Simulation summary

ZnO(10-10) (wurtzite), fluorinated, 11.9 F per square nanometre, O atom (in C5HF6O2; bonded to C, and to Zn of the surface) of reacted hexafluoroacetylacetone (enol) (split into C5HF6O2 (on Zn) and H (on O)), adsorbate coverage of 0.75 per nm² by HSE06 ΔSCF on r2SCAN+rVV10 geometries (remark: not checked against measurements; the surface is metastable, as it has a lower form; other products may be lower) => core-level O 1s binding-energy shift (relative to O bonded to C in gaseous Hhfac) -0.57 eV
amorphous SiO2 with 4.1 F per nm², O atom (bonded to C and Hf; one of 3 alike) of intact adsorbed Hf(OMe)4, coverage 0.69 per nm² by HSE06 ΔSCF on r2SCAN+rVV10 geometries (remark: not checked against measurements; one small patch, and a learned potential made the glass; the surface is metastable, as it has a lower form; at best metastable, as a reacted form is lower) => core-level O 1s binding-energy shift (relative to O bonded to C and Hf in gaseous Hf(OMe)4) 0.69 eV
amorphous HfO2 on amorphous SiO2, O atom (bonded to 1 H at 0.97 Å and 2 Hf at 2.13 to 2.23 Å; bonded to the added H; 2.2 Å into the amorphous HfO2 from the interface) at interstitial H (charge +1; 1.3 Å into the amorphous HfO2 from the interface) in a stack by HSE06 ΔSCF (remark: atoms' shifts narrowly missed their lab check; one small model of the interface; includes a wider rearrangement of the stack) => core-level O 1s binding-energy shift (relative to the mean line inside the amorphous HfO2 without the defect) 2.26 eV
SiO2 layer on the (111) surface of silicon, O atom (bonded to 2 Si at 1.62 to 1.64 Å with an angle of 153°; 1.9 Å from the defect's centre; 1.0 Å into the amorphous SiO2 from the interface) at a Si vacancy (charge -1; spin moment 1 μB; 0.9 Å into the Si from the interface) in a stack by r2SCAN ΔSCF on HSE06 geometries (remark: atoms' shifts narrowly missed their lab check; one small model of the interface; the mean of any spin-split line; the carrier is trapped on other atoms nearby) => core-level O 1s binding-energy shift (relative to the mean line inside the amorphous SiO2 without the defect) -1.19 eV
a-InGaO (In:Ga = 3:1), O atom (of a hydroxyl; neighbours In at 2.18 Å (which has 6 O), In at 2.20 Å (6 O), In at 2.24 Å (6 O); H at 1.022 Å; 1.02 Å from the defect) at interstitial H (charge +1; as a hydroxyl; nearest metals In at 2.4 Å, In at 2.4 Å, In at 2.8 Å, In at 2.9 Å and In at 2.9 Å) by HSE06 ΔSCF on r2SCAN geometries (remark: a learned potential made the glass; without the cell's charged background, about 0.2 eV higher per unit of positive charge) => core-level O 1s binding-energy shift (relative to its element's mean in the defect-free film) 1.17 eV
4H-SiC with SiO2 films on its polar faces (model 4), added O atom (bonded to 1 H at 0.96 Å and 1 C at 1.40 Å with an angle of 110°; 0.5 Å into the amorphous SiO2 from the interface at the Si face (0001) of 4H-SiC) at a regular C-C bond with added O (charge 0; 0.5 Å into the 4H-SiC from the interface at the Si face (0001) of 4H-SiC) in a stack by PBEsol ΔSCF on HSE06 geometries (remark: atoms' shifts narrowly missed their lab check; one small model of the interface; a bond of the stack has broken; the named bond stays whole, and another breaks) => core-level O 1s binding-energy shift (relative to the mean line inside the amorphous SiO2 without the defect) -0.42 eV, initial-state part of the O 1s shift (relative to the mean line inside the amorphous SiO2 without the defect) 0.03 eV, final-state (screening) part of the O 1s shift (relative to the mean line inside the amorphous SiO2 without the defect) -0.45 eV
HfO2 with an interfacial layer of SiO2 on Si0.75Ge0.25(001) strained to match silicon, O atom (bonded to 2 Si at 1.61 to 1.63 Å with an angle of 159°; 2.3 Å from the defect's centre; 0.1 Å into the Si0.75Ge0.25 from the Si0.75Ge0.25/SiO2 interface at the channel's lower face) at a Si dangling bond (backed by two Ge and one O) with added S (charge 0; spin moment 1 μB; 0.8 Å into the amorphous SiO2 from the Si0.75Ge0.25/SiO2 interface at the channel's lower face) in a stack by HSE06 ΔSCF (remark: atoms' shifts narrowly missed their lab check; one small model of the interface; the alloy is an ordered stand-in; the mean of any spin-split line; includes this model's interface dipole) => core-level O 1s binding-energy shift (relative to the mean line inside the amorphous SiO2 on the channel's upper face without the defect) -1.76 eV
gaseous phosphoryl chloride (POCl3), O atom (bonded to P), single molecule in vacuum by all-electron r2SCAN ΔSCF on r2SCAN+rVV10 geometries => core-level O 1s binding-energy shift (relative to O bonded to 2 H in gaseous H2O) -1.99 eV
amorphous HfO2 on monolayer WSe2, O atom (bonded to 4 Hf at 2.11 to 2.27 Å; 2.6 Å from the defect's centre; 5.0 Å into the amorphous HfO2 from the interface) at an O vacancy (charge 0; 6.4 Å into the amorphous HfO2 from the interface) in a stack by PBEsol ΔSCF on HSE06+D3(BJ) geometries (remark: atoms' shifts narrowly missed their lab check; one small model of the interface) => core-level O 1s binding-energy shift (relative to the mean line inside the amorphous HfO2 without the defect) 0.24 eV, initial-state part of the O 1s shift (relative to the mean line inside the amorphous HfO2 without the defect) 0.35 eV, final-state (screening) part of the O 1s shift (relative to the mean line inside the amorphous HfO2 without the defect) -0.11 eV
amorphous In-Ga-Zn oxide (In:Ga:Zn = 1:4:1), O atom (of a hydroxyl; neighbours Ga at 1.95 Å (which has 4 O), Zn at 2.23 Å (5 O), In at 2.42 Å (5 O); H at 0.984 Å; 0.98 Å from the defect) at an O vacancy holding two H (charge +2; as one H on metal and a hydroxyl; the missing O was bonded to 1 In, 1 Ga and 1 Zn; nearest metals Ga at 2.0 Å, In at 2.2 Å, Zn at 2.2 Å, Ga at 3.2 Å and Ga at 3.8 Å) by r2SCAN ΔSCF (remark: a learned potential made the glass; without the cell's charged background, about 0.2 eV higher per unit of positive charge) => core-level O 1s binding-energy shift (relative to its element's mean in the defect-free film) 1.45 eV
a-GaZnO (Ga:Zn = 2:1), O atom (of a hydroxyl; neighbours Ga at 1.88 Å (which has 4 O), Ga at 1.93 Å (5 O); H at 0.973 Å; 0.97 Å from the defect) at interstitial H (charge +1; as a hydroxyl; nearest metals Ga at 2.5 Å, Ga at 2.6 Å, Ga at 2.7 Å, Zn at 2.9 Å and Ga at 2.9 Å) by r2SCAN ΔSCF (remark: a learned potential made the glass; includes a lasting rearrangement of the glass; without the cell's charged background, about 0.2 eV higher per unit of positive charge) => core-level O 1s binding-energy shift (relative to its element's mean in the defect-free film) 1.61 eV
Si(111) surface with each topmost Si atom capped by one CH3, O atom (in N2O; bonded to N, and to Si of the surface) of reacted N2O (turned into CH3N2O (with CH3 from the slab, on Si)), adsorbate coverage of 0.87 per nm² by r2SCAN ΔSCF on r2SCAN+rVV10 geometries (remark: not checked against measurements; other products may be lower) => core-level O 1s binding-energy shift (relative to O bonded to N in gaseous N2O) -5.72 eV, initial-state part of the O 1s shift (relative to O bonded to N in gaseous N2O) -2.07 eV, final-state (screening) part of the O 1s shift (relative to O bonded to N in gaseous N2O) -3.65 eV
amorphous Al2O3 film on a β-Ga2O3(-201) substrate, O atom (bonded to 3 Al at 1.77 to 1.92 Å; 3.2 Å from the defect's centre; 3.2 Å into the amorphous Al2O3 from the interface) at an O vacancy with added H (charge +1; 0.9 Å into the amorphous Al2O3 from the interface) in a stack by PBEsol ΔSCF on HSE06 geometries (remark: atoms' shifts narrowly missed their lab check; one small model of the interface; the glass has partly ordered) => core-level O 1s binding-energy shift (relative to the same atom without the defect) 0.59 eV, initial-state part of the O 1s shift (relative to the same atom without the defect) 0.62 eV, final-state (screening) part of the O 1s shift (relative to the same atom without the defect) -0.03 eV
amorphous In-Ga-Zn oxide (In:Ga:Zn = 1:1:2), O atom (neighbours Ga at 1.85 Å (which has 4 O), Ga at 1.87 Å (4 O), Zn at 1.89 Å (4 O); 3.71 Å from the defect) at an O vacancy (charge 0; the missing O was bonded to 2 Ga and 1 Zn; nearest metals Zn at 1.5 Å, Ga at 1.8 Å, Ga at 2.1 Å, Zn at 3.1 Å and Zn at 3.3 Å) by r2SCAN ΔSCF (remark: not checked against measurements; a learned potential made the glass; includes a lasting rearrangement of the glass) => core-level O 1s binding-energy shift (relative to its element's mean in the defect-free film) 0.31 eV
Al2O3 on the cation-terminated In0.5Ga0.5As(001) surface, O atom (bonded to 2 Al at 1.74 Å and 1 In at 2.17 Å; 3.9 Å from the defect's centre; 1.3 Å into the amorphous Al2O3 from the interface) at a Ga dangling bond (backed by two As and one O) with added Cl (charge 0; 0.1 Å into the In0.5Ga0.5As from the interface) in a stack by r2SCAN ΔSCF on HSE06 geometries (remark: atoms' shifts narrowly missed their lab check; one small model of the interface; the alloy is an ordered stand-in) => core-level O 1s binding-energy shift (relative to the same atom without the defect) -0.15 eV
Al2O3 on SiO2 (both amorphous), O atom (bonded to 3 Al at 1.80 to 1.81 Å; 2.7 Å from the defect's centre; 0.5 Å into the amorphous Al2O3 from the interface) at interstitial H (charge -1; 1.4 Å into the amorphous SiO2 from the interface) in a stack by HSE06 ΔSCF (remark: atoms' shifts narrowly missed their lab check; one small model of the interface) => core-level O 1s binding-energy shift (relative to the same atom without the defect) -1.04 eV
a-InZnO (In:Zn = 5:1), O atom (neighbours In at 2.08 Å (which has 5 O), In at 2.12 Å (5 O), In at 2.21 Å (6 O), Zn at 2.25 Å (5 O); 3.72 Å from the defect) at an O vacancy holding two H (charge 0; as two H on metals; the missing O was bonded to 3 In; nearest metals In at 1.8 Å, In at 2.3 Å, In at 2.4 Å, In at 3.1 Å and In at 3.3 Å) by LAK ΔSCF on r2SCAN geometries (remark: not checked against measurements; a learned potential made the glass) => core-level O 1s binding-energy shift (relative to its element's mean in the defect-free film) -0.30 eV
amorphous In-Ga-Zn oxide (In:Ga:Zn = 5:1:6), O atom (of a hydroxyl; neighbours In at 2.24 Å (which has 6 O), In at 2.28 Å (6 O), In at 2.34 Å (6 O); H at 0.996 Å; 1.0 Å from the defect) at interstitial H (charge +1; as a hydroxyl; nearest metals Zn at 2.4 Å, In at 2.5 Å, In at 2.6 Å, In at 2.7 Å and In at 3.0 Å) by HSE06 ΔSCF on r2SCAN geometries (remark: a learned potential made the glass; the structure isn't a minimum in HSE06; without the cell's charged background, about 0.2 eV higher per unit of positive charge) => core-level O 1s binding-energy shift (relative to its element's mean in the defect-free film) 1.24 eV
Al2O3 on In3GaZn2O8 (both amorphous), O atom (bonded to 1 Zn at 1.98 Å and 3 In at 2.14 to 2.36 Å; 4.6 Å from the defect's centre; 2.5 Å into the amorphous In3GaZn2O8 from the interface) at an O vacancy (charge +2; 5.2 Å into the amorphous In3GaZn2O8 from the interface) in a stack by PBEsol ΔSCF on HSE06 geometries (remark: atoms' shifts narrowly missed their lab check; one small model of the interface; includes a wider rearrangement of the stack) => core-level O 1s binding-energy shift (relative to the same atom without the defect) 0.54 eV, initial-state part of the O 1s shift (relative to the same atom without the defect) 0.57 eV, final-state (screening) part of the O 1s shift (relative to the same atom without the defect) -0.03 eV
ZrO2 on Al2O3 (both amorphous), O atom (bonded to 1 H at 0.97 Å and 3 Zr at 2.18 to 2.31 Å; bonded to the added H; 4.0 Å into the amorphous ZrO2 from the interface) at interstitial H (charge +1; 4.1 Å into the amorphous ZrO2 from the interface) in a stack by r2SCAN ΔSCF on HSE06 geometries (remark: atoms' shifts narrowly missed their lab check; one small model of the interface) => core-level O 1s binding-energy shift (relative to the same atom without the defect) 2.37 eV
amorphous In-Zn oxide (In:Zn = 2:1), O atom (of a hydroxyl; neighbours In at 2.27 Å (which has 6 O), In at 2.31 Å (4 O), In at 2.32 Å (6 O); H at 0.983 Å; 0.98 Å from the defect) at interstitial H (charge -1; as a hydroxyl; nearest metals Zn at 2.4 Å, In at 2.6 Å, In at 2.7 Å, Zn at 2.8 Å and In at 2.9 Å) by r2SCAN ΔSCF (remark: a learned potential made the glass; it may ionize in a larger cell; metals trap two of the electrons, and in HSE06 such forms are almost never as stable as charge +1; includes a lasting rearrangement of the glass; without the cell's charged background, about 0.2 eV higher per unit of positive charge) => core-level O 1s binding-energy shift (relative to its element's mean in the defect-free film) 1.26 eV
a-InGaO (In:Ga = 1:1), O atom (neighbours Ga at 1.88 Å (which has 4 O), Ga at 1.91 Å (4 O), In at 2.18 Å (5 O), In at 2.26 Å (5 O)), pristine, quenched model 8 by r2SCAN ΔSCF (remark: not checked against measurements; a learned potential made the glass) => core-level O 1s binding-energy shift (relative to its element's mean in the defect-free film) 0.93 eV
ordered Hf0.5Zr0.5O2 (Pc), La_Zr-Y_Zr, polar orthorhombic phase, Hf and Zr in alternate (001) planes, charge 0, atom: O with 1 O at 1.50 Å, 1 Hf at 2.13 Å, 1 Y at 2.16 Å and 1 La at 2.96 Å, 2.2 Å from the defect by PBEsol ΔSCF on r2SCAN geometries (remark: such values missed their lab check; less sure, as charge may have moved towards the hole) => core-level O 1s binding-energy shift (relative to the same site in the perfect crystal) 2.52 eV, core-level O 1s binding-energy shift (relative to the mean over O's sites in the perfect crystal) 2.30 eV
a-GaZnO (Ga:Zn = 1:5), O atom (neighbours Ga at 1.90 Å (which has 4 O), Zn at 1.96 Å (4 O), Zn at 1.98 Å (4 O), Zn at 2.36 Å (5 O)), pristine, quenched model 4 by LAK ΔSCF on r2SCAN geometries (remark: not checked against measurements; a learned potential made the glass) => core-level O 1s binding-energy shift (relative to its element's mean in the defect-free film) 0.38 eV
bare rutile TiO2(110), O atom (in C2H3O2; bonded to C, and to Ti of the surface; one of 2 alike) of reacted acetic acid (split into C2H3O2 (on Ti) and H (on O)), coverage 0.87 per nm² by PBEsol ΔSCF on r2SCAN+rVV10 geometries (remark: not checked against measurements; other products may be lower) => core-level O 1s binding-energy shift (relative to O bonded to C in gaseous AcOH) -0.40 eV
monoclinic HfO2 (P21/c), Y on Hf's site next to interstitial Cu, charge +2, atom: O with 1 Cu at 1.82 Å, 2 Hf at 2.18 to 2.19 Å and 1 Y at 2.33 Å, 1.8 Å from the defect by PBEsol ΔSCF on r2SCAN geometries (remark: such values missed their lab check; less sure, as charge may have moved towards the hole) => core-level O 1s binding-energy shift (relative to the same site in the perfect crystal) 1.03 eV, core-level O 1s binding-energy shift (relative to the mean over O's sites in the perfect crystal) 0.79 eV
In-Ga-Zn oxide (amorphous, 2:1:3 metal atomic ratio), O atom (of a hydroxyl; neighbours Zn at 1.99 Å (which has 4 O), Zn at 2.02 Å (4 O), Zn at 2.02 Å (3 O); H at 1.001 Å; 1.0 Å from the defect) at interstitial H (charge -1; as a hydroxyl; nearest metals Zn at 2.1 Å, Zn at 2.3 Å, Zn at 2.4 Å, In at 2.5 Å and In at 2.7 Å) by LAK ΔSCF on r2SCAN geometries (remark: a learned potential made the glass; the structure isn't a minimum in HSE06; metals trap two of the electrons, and in HSE06 such forms are almost never as stable as charge +1; includes a lasting rearrangement of the glass; without the cell's charged background, about 0.2 eV higher per unit of positive charge) => core-level O 1s binding-energy shift (relative to its element's mean in the defect-free film) 1.15 eV
hydroxylated α-Al2O3(0001) surface with 15.3 bridging OH groups per nm², O atom (in a molecule with no bond to the surface; bonded to C; one of 2 alike) of intact adsorbed CoCp(CO)2, adsorbate coverage of 0.73 per nm² by PBEsol ΔSCF on r2SCAN+rVV10 geometries (remark: not checked against measurements) => core-level O 1s binding-energy shift (relative to O bonded to C in gaseous CoCp(CO)2) -0.74 eV
a-GaZnO (Ga:Zn = 5:1), O atom (of a hydroxyl; neighbours Ga at 1.87 Å (which has 5 O), Ga at 1.94 Å (5 O); H at 0.994 Å; 0.99 Å from the defect) at interstitial H (charge +1; as a hydroxyl; nearest metals Ga at 2.4 Å, Ga at 2.4 Å, Ga at 2.6 Å, Zn at 2.7 Å and Zn at 3.1 Å) by r2SCAN ΔSCF (remark: a learned potential made the glass; without the cell's charged background, about 0.2 eV higher per unit of positive charge) => core-level O 1s binding-energy shift (relative to its element's mean in the defect-free film) 1.10 eV
ZrO2 on Si(001) with an interfacial SiO2 layer, O atom (bonded to 2 Si at 1.59 to 1.67 Å with an angle of 139°; 3.5 Å from the defect's centre; 0.8 Å into the amorphous SiO2 from the Si/SiO2 interface at the channel's lower face) at a Si dangling bond (backed by three Si) (charge -1; 0.4 Å into the Si from the Si/SiO2 interface at the channel's lower face) in a stack by PBEsol ΔSCF on HSE06 geometries (remark: atoms' shifts narrowly missed their lab check; one small model of the interface) => core-level O 1s binding-energy shift (relative to the same atom without the defect) -0.39 eV, initial-state part of the O 1s shift (relative to the same atom without the defect) -0.37 eV, final-state (screening) part of the O 1s shift (relative to the same atom without the defect) -0.02 eV
amorphous Ga2O3, O atom (of those within 4 Å) whose 1s level changes most at an O vacancy holding two H (charge 0) by LAK ΔSCF on r2SCAN geometries (remark: not checked against measurements; a learned potential made the glass) => core-level O 1s binding-energy shift (relative to its element's mean in the defect-free film, mean over 8 sites) -0.22 eV, core-level O 1s binding-energy shift (relative to its element's mean in the defect-free film, lowest of 8 sites) -0.92 eV, core-level O 1s binding-energy shift (relative to its element's mean in the defect-free film, highest of 8 sites) 0.97 eV, scatter (1σ) of the core-level O 1s binding-energy shift (over 8 sites) 0.62 eV
slab of GaN with SiO2-covered polar faces, added O atom (bonded to 1 N at 1.49 Å and 1 Ga at 1.79 Å with an angle of 95°; 0.2 Å into the amorphous SiO2 from the interface at the Ga face (0001) of GaN) at a Ga dangling bond (backed by three N) with added O (charge +1; 0.3 Å into the GaN from the interface at the Ga face (0001) of GaN) in a stack by r2SCAN ΔSCF on HSE06 geometries (remark: atoms' shifts narrowly missed their lab check; one small model of the interface) => core-level O 1s binding-energy shift (relative to the mean line inside the amorphous SiO2 without the defect) 0.32 eV